{"formula": "(11-20)-oriented Ga3AlPAs3 surface", "sg": "P3m1, #156", "case": "4.0 Å thick film", "xc": "HSE06", "mean distance to the nearest neighbour [Å]": 2.358, "distance between the film's outermost nuclei [Å]": 2.479, "shortest distance between two atoms [Å]": 2.291}
{"formula": "(010)-oriented Sc6GeTe5 surface", "sg": "C2/m, #12", "case": "12.2 Å thick film", "xc": "r2SCAN", "mean distance to the nearest neighbour [Å]": 2.754, "distance between the film's outermost nuclei [Å]": 10.68, "shortest distance between two atoms [Å]": 2.583}
{"formula": "CaAu2In", "sg": "P63/mmc", "case": "(10-10) surface, 12.2 Å film", "xc": "r2SCAN", "mean distance to the nearest neighbour [Å]": 2.859, "distance between the film's outermost nuclei [Å]": 10.64, "shortest distance between two atoms [Å]": 2.754}
{"formula": "TiGeO4", "case": "(100)-cut slab, thickness ≈ 9 Å, indices referred to the ordered cell, Nb substituted for the outermost Ti", "xc": "PBEsol", "mean distance to the nearest neighbour [Å]": 1.870, "height between the outermost atoms [Å]": 8.949, "distance from a replaced site to the nearest atom of the rest of the film [Å]": 1.848}
{"formula": "Sc2InN3", "sg": "P4/nmm", "case": "(100) surface, 8.0 Å film", "xc": "r2SCAN", "mean distance to the nearest neighbour [Å]": 2.174, "distance between the film's outermost nuclei [Å]": 6.473, "shortest distance between two atoms [Å]": 2.097}
{"formula": "(11-20)-oriented Ga3B2NP4 surface", "sg": "R3m, #160", "case": "6.9 Å thick film", "xc": "r2SCAN", "mean distance to the nearest neighbour [Å]": 1.968, "distance between the film's outermost nuclei [Å]": 6.239, "shortest distance between two atoms [Å]": 1.867}
{"formula": "(100)-oriented WTi3C4 surface", "sg": "I4/mmm, #139", "case": "4.3 Å thick film", "xc": "r2SCAN", "mean distance to the nearest neighbour [Å]": 2.099, "distance between the film's outermost nuclei [Å]": 2.215, "shortest distance between two atoms [Å]": 2.012}
{"formula": "ZnAs2", "sg": "P43212", "case": "(001) surface, 14.5 Å film", "xc": "HSE06", "mean distance to the nearest neighbour [Å]": 2.420, "distance between the film's outermost nuclei [Å]": 12.84, "shortest distance between two atoms [Å]": 2.399}
{"formula": "Rh2Co3", "sg": "R-3m", "case": "(10-11) surface, 6.7 Å film", "xc": "r2SCAN", "mean distance to the nearest neighbour [Å]": 2.454, "distance between the film's outermost nuclei [Å]": 6.100, "shortest distance between two atoms [Å]": 2.369}
{"formula": "Cs2TlCl5", "sg": "I4mm", "case": "(100) surface, 11.6 Å film", "xc": "HSE06", "mean distance to the nearest neighbour [Å]": 2.790, "distance between the film's outermost nuclei [Å]": 11.16, "shortest distance between two atoms [Å]": 2.465}
{"formula": "(10-10)-oriented Ba2TiMnSe6 surface", "sg": "P-3m1, #164", "case": "12.0 Å thick film", "xc": "PBEsol", "remark": "not the ground state", "mean distance to the nearest neighbour [Å]": 2.613, "distance between the film's outermost nuclei [Å]": 10.10, "shortest distance between two atoms [Å]": 2.436}
{"formula": "(11-20)-oriented LaSnSbO6 surface", "sg": "P312, #149", "case": "8.0 Å thick film", "xc": "r2SCAN", "mean distance to the nearest neighbour [Å]": 2.004, "distance between the film's outermost nuclei [Å]": 7.118, "shortest distance between two atoms [Å]": 1.896}
{"formula": "ZrTi2Te6", "sg": "P-31m, #162", "case": "2D slab, 2L", "xc": "r²SCAN+rVV10", "mean distance to the nearest neighbour [Å]": 2.797, "height between the outermost atoms [Å]": 10.18, "mean spacing of the layers [Å]": 6.721}
{"formula": "(110)-oriented In8Sn surface", "sg": "I4/mmm, #139", "case": "13.6 Å thick film", "xc": "r2SCAN", "mean distance to the nearest neighbour [Å]": 3.202, "distance between the film's outermost nuclei [Å]": 11.37, "shortest distance between two atoms [Å]": 3.167}
{"formula": "(110)-oriented PuRu surface", "sg": "Pm-3m, #221", "case": "7.0 Å thick film", "xc": "PBEsol", "remark": "doubtful", "mean distance to the nearest neighbour [Å]": 2.744, "distance between the film's outermost nuclei [Å]": 4.932, "shortest distance between two atoms [Å]": 2.590}
{"formula": "LaAg2Al2", "sg": "P4/nmm", "case": "(100) surface, 13.2 Å film", "xc": "r2SCAN", "mean distance to the nearest neighbour [Å]": 2.741, "distance between the film's outermost nuclei [Å]": 11.26, "shortest distance between two atoms [Å]": 2.520}
{"formula": "(100)-oriented Rh2O3(II)-type Fe2O3 surface", "sg": "Pbcn, #60", "case": "3.4 Å thick film", "xc": "r2SCAN", "mean distance to the nearest neighbour [Å]": 1.918, "distance between the film's outermost nuclei [Å]": 2.355, "shortest distance between two atoms [Å]": 1.898}
{"formula": "Pd2Au8Ag", "case": "(110)-cut slab, thickness ≈ 8 Å, indices referred to the ordered cell, Hg substituted for the outermost Au", "xc": "PBEsol", "mean distance to the nearest neighbour [Å]": 2.776, "height between the outermost atoms [Å]": 7.555, "distance from a replaced site to the nearest atom of the rest of the film [Å]": 2.828}
{"formula": "Sc4Pt2CuZn", "case": "(11-20)-cut slab, thickness ≈ 9 Å, indexed as {110} in the underlying cubic cell, Au substituted for the outermost Cu", "xc": "PBEsol", "mean distance to the nearest neighbour [Å]": 2.696, "height between the outermost atoms [Å]": 7.159, "distance from a replaced site to the nearest atom of the rest of the film [Å]": 2.797}
{"formula": "VSn4Se10", "sg": "C2/m", "case": "sheet, 2 layers", "xc": "rVV10", "mean distance to the nearest neighbour [Å]": 2.672, "height between the outermost atoms [Å]": 9.696, "mean spacing of the layers [Å]": 6.034}
{"formula": "(010)-oriented Cu2SnTe3 surface", "sg": "Imm2, #44", "case": "19.3 Å thick film", "xc": "r2SCAN", "mean distance to the nearest neighbour [Å]": 2.586, "distance between the film's outermost nuclei [Å]": 17.81, "shortest distance between two atoms [Å]": 2.516}
{"formula": "(0001)-oriented Zr3NO surface", "sg": "R-3, #148", "case": "15.6 Å thick film", "xc": "r2SCAN", "mean distance to the nearest neighbour [Å]": 2.200, "distance between the film's outermost nuclei [Å]": 14.89, "shortest distance between two atoms [Å]": 2.078}
{"formula": "(001)-oriented AuCu2 surface", "sg": "I4_1/amd, #141", "case": "5.7 Å thick film", "xc": "r2SCAN", "mean distance to the nearest neighbour [Å]": 2.580, "distance between the film's outermost nuclei [Å]": 3.706, "shortest distance between two atoms [Å]": 2.550}
{"formula": "CaNbRh2", "case": "(110)-cut slab, thickness ≈ 9 Å, indices referred to the ordered cell, Li substituted for the outermost Ca", "xc": "PBEsol", "mean distance to the nearest neighbour [Å]": 2.664, "height between the outermost atoms [Å]": 7.099, "distance from a replaced site to the nearest atom of the rest of the film [Å]": 3.167}